Computed values

Formula & System & Theory & Remark & Result \\
\hline
clean tungsten (110) surface & MoOCl4 adsorbed on a full inhibitor layer of aniline (bound by aniline → C6H6N* + ½ H2; 2.0 per nm²), at a gas pressure of 10 Pa, in a 1.48 nm² simulation cell & transition-state theory on optB88-vdW//r2SCAN+rVV10 & not checked against measurements; with estimated vibrations & log10 θ_mol,eq (fractional, non-reactive) at 400 °C 0.0 \\
a-SiO2 with a surface OH coverage of 4.1 per nm² & Si2H6 adsorbed, at a gas pressure of 10 Pa, in a 1.45 nm² simulation cell & transition-state theory on ωB97M-V//r2SCAN+rVV10 & not checked against measurements; one patch of a glass that a learned potential made; the slab has a lower form & log10 θ_mol,eq (fractional, non-reactive) at 250 °C -6.6 \\
a-Al2O3 with a surface OH coverage of 7.2 per nm² & bis(ethylbenzene)molybdenum adsorbed on a full inhibitor layer of ethanol (bound by EtOH + OH* → C2H5O* + H2O; 5.4 per nm²), less one molecule per cell,, at a gas pressure of 10 Pa, in a 1.11 nm² simulation cell & transition-state theory on rev-vdW-DF2//r2SCAN+rVV10 & not checked against measurements; crowded by its periodic images; one patch of a glass that a learned potential made; the slab has a lower form; with estimated vibrations & log10 θ_mol,eq (fractional, non-reactive) at 250 °C -7.3 \\
a-MoO3 with 4.1 OH/nm² (Mo native oxide model) & tris(acetylacetonato)ruthenium adsorbed, at a gas pressure of 10 Pa, in a 1.46 nm² simulation cell & transition-state theory on HSE06-D3(BJ)//r2SCAN+rVV10 & not checked against measurements; an electron probably moves on adsorption; one patch of a glass that a learned potential made; the adsorbed molecule is an ion & log10 θ_mol,eq (fractional, non-reactive) at 250 °C 0.0 \\
amorphous Si3N4 with 4.3 NH2 and 4.3 NH per nm² & MoCl5 adsorbed on a full inhibitor layer of CF3C2H4SH (bound by CF3C2H4SH + NH2* → C3H4SF3* + NH3; 3.4 per nm²), less one molecule per cell,, 1.16 nm² cell, gas at 10 Pa & transition-state theory on r2SCAN+rVV10 & not checked against measurements; one patch of a glass that a learned potential made; the reference layer relaxed to a lower form; the slab has a lower form; with estimated vibrations & log10 θ_mol,eq (fractional, non-reactive) at 400 °C -6.6 \\
TiN(111):NH (one NH in each N site of the next layer to grow) & MoO2Cl2 adsorbed, at a gas pressure of 10 Pa, in a 0.93 nm² simulation cell & transition-state theory on r2SCAN+rVV10 & not checked against measurements; crowded by its periodic images; the adsorbed molecule is an ion & log10 θ_mol,eq (fractional, non-reactive) at 250 °C -1.8 \\
amorphous HfO2 with 6.7 OH per nm² & tetrakis(dimethylamido)hafnium adsorbed on a full inhibitor layer of methanesulfonic acid (bound by MeSO3H + OH* → CH3SO3* + H2O; 4.2 per nm²), 1.19 nm² cell, gas at 10 Pa & transition-state theory on HSE06-D3(BJ)//r2SCAN+rVV10 & not checked against measurements; one patch of a glass that a learned potential made; with estimated vibrations & log10 θ_mol,eq (fractional, non-reactive) at 250 °C -13.5 \\
clean ruthenium (0001) surface & (cyclopentadienyl)tris(dimethylamido)hafnium adsorbed on a full inhibitor layer of pivalic acid (bound by tBuCOOH → C5H9O2* + ½ H2; 3.8 per nm²), at a gas pressure of 10 Pa, in a 1.57 nm² simulation cell & transition-state theory on r2SCAN+rVV10 & not checked against measurements; with estimated vibrations & log10 θ_mol,eq (fractional, non-reactive) at 250 °C -10.0 \\
amorphous InGaZnO4 with 6.9 OH per nm² & bis(ethylcyclopentadienyl)ruthenium adsorbed, 1.16 nm² cell, gas at 10 Pa & transition-state theory on r2SCAN+rVV10 & not checked against measurements; crowded by its periodic images; one patch of a glass that a learned potential made; the slab has a lower form & log10 θ_mol,eq (fractional, non-reactive) at 250 °C -2.3 \\
O-precovered Mo(110) (θ = 0.5 ML, threefold hollows, 2×1 structure) & RuO4 adsorbed, at a gas pressure of 10 Pa, in a 1.12 nm² simulation cell & transition-state theory on rev-vdW-DF2//r2SCAN+rVV10 & not checked against measurements; includes a rearrangement of the surface; the adsorbed molecule has a nearly broken bond & log10 θ_mol,eq (fractional, non-reactive) at 250 °C 0.0 \\
clean copper (111) surface & H2O adsorbed on a full inhibitor layer of benzotriazole (bound by benzotriazole → C6H4N3* + ½ H2; 4.7 per nm²), at a gas pressure of 10 Pa, in a 1.48 nm² simulation cell & transition-state theory on optB88-vdW//r2SCAN+rVV10 & r2SCAN+rVV10 missed its lab check on layers' densities and losses; includes a rearrangement of the surface & log10 θ_mol,eq (fractional, non-reactive) at 250 °C -9.5 \\
bare Pt(111) & bis(cyclopentadienyl)ruthenium adsorbed, 1.07 nm² cell, gas at 10 Pa & transition-state theory on r2SCAN+rVV10 & crowded by its periodic images; its electronic state is in doubt; the adsorbed molecule has a nearly broken bond & log10 θ_mol,eq (fractional, non-reactive) at 250 °C 0.0 \\